- FeCo2Ga in Fm-3m, at 3 GPa: BEEF-vdW DOS near EF (about ±0.2 eV) 0.271 states/eV per atom, mean magnitude of the group velocity on the Fermi surface 6.199 10⁵ m/s, spin polarization near the Fermi level 56.07 %, largest atomic spin magnetic moment 2.764 Bohr magnetons
- Nb5C4N in R-3m, at 10 GPa: HSE06 DOS near EF (about ±0.2 eV) 0.344 states/eV per atom
- ScZrBi in I4/mmm, -4.5% biaxial strain in the (110) plane: r2SCAN DOS near EF (about ±0.2 eV) 0.957 states/eV per atom, energy relative to the unstrained structure 58.91 meV atom⁻¹, average of the two in-plane principal stresses (tension taken as positive) -9.427 GPa
- Ti3MoAl2 in P-3m1, +0.75% uniaxial strain along [0001]: LDA (remark: doubtful: the average over energy may be far from the value at the Fermi level itself, and can even change the other way) DOS near EF (about ±0.2 eV) 0.487 states/eV per atom
- Mg4Pd3In in P4/mmm, -1.2% uniaxial strain along [001]: r2SCAN DOS near EF (about ±0.2 eV) 0.322 states/eV per atom
- IrGe in Pnma: PBEsol DOS near EF (about ±0.2 eV) 0.565 states/eV per atom
- TiIrRhGa in I-4m2: optB86b-vdW DOS near EF (about ±0.2 eV) 0.275 states/eV per atom, mean magnitude of the group velocity on the Fermi surface 6.465 10⁵ m/s
- Zr2CoAu3 in P4mm, on the lattice of Zr2PdAu3: mBEEF DOS near EF (about ±0.2 eV) 0.414 states/eV per atom, spin polarization near the Fermi level -19.43 %, largest atomic spin magnetic moment 1.431 Bohr magnetons
- NiCuF6 in R-3: PBEsol DOS near EF (about ±0.2 eV) 0.432 states/eV per atom, spin polarization near the Fermi level -99.61 %, largest atomic spin magnetic moment 0.748 Bohr magnetons
- ordered BaSi0.25Ge0.75 in Cm, +1.6% uniaxial strain along [010]: r2SCAN DOS near EF (about ±0.2 eV) 0.273 states/eV per atom, energy relative to the unstrained structure 1.384 meV atom⁻¹, uniaxial normal stress (compression negative) 0.846 GPa
- CdI2-type hafnium ditelluride: OFR2 DOS near EF (about ±0.2 eV) 0.202 states/eV per atom, mean magnitude of the group velocity on the Fermi surface 3.673 10⁵ m/s
- CsDyS2 in R-3m: HSE06 DOS near EF (about ±0.2 eV) 0.730 states/eV per atom, spin polarization near the Fermi level -100 %, largest atomic spin magnetic moment 4.908 Bohr magnetons
- FePt2Ga in I4/mmm: LDA DOS near EF (about ±0.2 eV) 0.974 states/eV per atom, mean magnitude of the group velocity on the Fermi surface 2.600 10⁵ m/s, spin polarization near the Fermi level -73.35 %, largest atomic spin magnetic moment 2.668 Bohr magnetons, E_MCA (positive: easy axis, negative: easy plane) -0.664 meV atom⁻¹, magnetocrystalline anisotropy energy density (positive for an easy axis) -7.840 MJ/m³
- RuCu4Al2 in I4mm: PBEsol DOS near EF (about ±0.2 eV) 0.759 states/eV per atom
- YPdGeSi in Cmcm, +1.5% biaxial strain in the (010) plane: WC DOS near EF (about ±0.2 eV) 0.326 states/eV per atom
- TaPt5 in C2/m: r2SCAN DOS near EF (about ±0.2 eV) 0.617 states/eV per atom, G_VRH 97.94 GPa, isotropic Young's modulus in the Voigt–Reuss–Hill (VRH) scheme 262.4 GPa, VRH Poisson's ratio 0.340, longitudinal sound velocity vl (polycrystalline) 4.424 km s⁻¹, shear sound speed (polycrystalline) 2.179 km s⁻¹
- Ru4CoAu4 in I4/mmm, -3.6% biaxial strain in the (100) plane: HISS (remark: doubtful: this method may have relaxed the cell to another structure than the given one) DOS near EF (about ±0.2 eV) 0.402 states/eV per atom, spin polarization near the Fermi level -19.54 %, largest atomic spin magnetic moment 2.557 Bohr magnetons, energy relative to the unstrained structure 15.38 meV atom⁻¹, average of the two in-plane principal stresses (tension taken as positive) -5.412 GPa
- NiPSiO in Pmc21: LDA DOS near EF (about ±0.2 eV) 0.358 states/eV per atom
- MgScZn in P4/nmm: r2SCAN DOS near EF (about ±0.2 eV) 0.713 states/eV per atom
- W2ReS4Se2 in Cm: vdW-DF2 DOS near EF (about ±0.2 eV) 0.515 states/eV per atom
- Cd3Sn2Se2Te3 in C2/m, +1.5% biaxial strain in the (001) plane, other dimensions held: PBEsol DOS near EF (about ±0.2 eV) 0.147 states/eV per atom, energy relative to the unstrained structure 3.919 meV atom⁻¹, average of the two in-plane principal stresses (tension taken as positive) 1.566 GPa
- HfRhGa in P-62m: r2SCAN (remark: doubtful) DOS near EF (about ±0.2 eV) 0.564 states/eV per atom
- W4Ru5Ag in C2/m, on the lattice of Nb4Ru5Ag: HISS DOS near EF (about ±0.2 eV) 0.373 states/eV per atom
- NbRh4Al5 in P4/mmm: HSE06 DOS near EF (about ±0.2 eV) 0.213 states/eV per atom
- Mn2Pd3Au3 in Pmmm: PBEsol DOS near EF (about ±0.2 eV) 0.211 states/eV per atom, spin polarization near the Fermi level 58.87 %, G_VRH 65.14 GPa, isotropic Young's modulus in the Voigt–Reuss–Hill (VRH) scheme 173.9 GPa, largest atomic spin magnetic moment 4.084 Bohr magnetons, VRH Poisson's ratio 0.335
- Ti4AgAl5 in P4/mmm, +2.4% uniaxial strain along [001]: HSE06 DOS near EF (about ±0.2 eV) 0.391 states/eV per atom
- Sc6PtSe2 in P-62m: PBEsol DOS near EF (about ±0.2 eV) 1.137 states/eV per atom, G_VRH 38.44 GPa, isotropic Young's modulus in the Voigt–Reuss–Hill (VRH) scheme 100.6 GPa, C11 129.4 GPa, C12 80.36 GPa, C13 61.55 GPa
- BaIr2Tl5 in Immm: TM DOS near EF (about ±0.2 eV) 0.497 states/eV per atom
- BaPbAs in P21/m: LAK DOS near EF (about ±0.2 eV) 0.556 states/eV per atom
- ordered Ga0.25Al0.75As0.25Sb0.75 in P3m1, +1% biaxial strain in the (10-10) plane: LDA (remark: doubtful: the k-mesh, or the interpolation on it, may be too coarse) DOS near EF (about ±0.2 eV) 0.036 states/eV per atom
- NbCo2Pt in P4/mmm: r2SCAN-L DOS near EF (about ±0.2 eV) 0.358 states/eV per atom, mean magnitude of the group velocity on the Fermi surface 3.450 10⁵ m/s, spin polarization near the Fermi level -68.46 %, largest atomic spin magnetic moment 0.646 Bohr magnetons
- Mo3Al4 in I4/mmm: SCAN DOS near EF (about ±0.2 eV) 0.630 states/eV per atom